Computed values

CsKLi4Se2S (space group #129)
functional: DD-RSH-CAM
theoretical band gap energy Eg from DD-RSH-CAM: 3.73 eV

V2O5 (space group #84)
functional: DD-RSH-CAM
theoretical band gap energy Eg from DD-RSH-CAM: 3.79 eV
observed: V2O5 (Pmmn): band gap 2.3 eV

NaLi2TlP2O7 (space group #20)
functional: DD-RSH-CAM
theoretical band gap energy Eg from DD-RSH-CAM: 7.66 eV

Ba3H2Si2O6 (space group #166)
functional: DD-RSH-CAM
theoretical band gap energy Eg from DD-RSH-CAM: 7.65 eV

hexagonal La2O3
functional: DD-RSH-CAM
theoretical band gap energy Eg from DD-RSH-CAM: 6.32 eV
observed: band gap 6.0 eV

B2Se3 (space group #9)
functional: DD-RSH-CAM
theoretical band gap energy Eg from DD-RSH-CAM: 2.10 eV

BaSrAl2Ge2N6 (space group Pmc21)
functional: DD-RSH-CAM
theoretical band gap energy Eg from DD-RSH-CAM: 3.82 eV

UO2Cl2 (space group #62)
functional: DD-RSH-CAM
theoretical band gap energy Eg from DD-RSH-CAM: 5.28 eV

GaGeH3CO3 (space group #148)
functional: DD-RSH-CAM
theoretical band gap energy Eg from DD-RSH-CAM: 8.01 eV

K12SiTe3F10 (space group Im-3m)
functional: DD-RSH-CAM
theoretical band gap energy Eg from DD-RSH-CAM: 4.93 eV

CuMgBeInTe4 (space group #82)
functional: DD-RSH-CAM
theoretical band gap energy Eg from DD-RSH-CAM: 2.31 eV

Ba3BeO4 (space group #167)
functional: DD-RSH-CAM
theoretical band gap energy Eg from DD-RSH-CAM: 5.62 eV

TbEr3Br6 (space group #10)
functional: DD-RSH-CAM
remark: 4f levels left out
theoretical band gap energy Eg from DD-RSH-CAM: 1.76 eV

CaTh2N3F (space group R-3m)
functional: DD-RSH-CAM
theoretical band gap energy Eg from DD-RSH-CAM: 2.62 eV

RbK2NaMg6Sn2O12 (space group #12)
functional: DD-RSH-CAM
theoretical band gap energy Eg from DD-RSH-CAM: 6.86 eV

Ba2SnB6O12 (space group #148)
functional: DD-RSH-CAM
theoretical band gap energy Eg from DD-RSH-CAM: 5.96 eV

Mg11Al2O2(NH)2(CN2)9Cl2 (space group P-3m1)
functional: DD-RSH-CAM
theoretical band gap energy Eg from DD-RSH-CAM: 2.30 eV

Lu2HgSe2S2 (space group R-3m)
functional: DD-RSH-CAM
theoretical band gap energy Eg from DD-RSH-CAM: 2.53 eV

Cs8Pb7SnO12 (space group #11)
functional: DD-RSH-CAM
theoretical band gap energy Eg from DD-RSH-CAM: 4.23 eV